Calculated properties

GaN (space group P63mc), recoiling N atom, wurtzite structure, bonded to 4 Ga, 192-atom cell at 0 K, kicked about 3° off [11-20], 38° from pointing at a bonded neighbour, on a line that passes 0.2 Å from the N atom 3.2 Å ahead | r2SCAN molecular dynamics | greatest kinetic energy of any other atom (after a recoil of 11.9 eV) 1.1 eV | greatest kinetic energy of any other atom (after a recoil of 15.7 eV) 1.3 eV | greatest kinetic energy of any other atom (after a recoil of 17.2 eV) 1.4 eV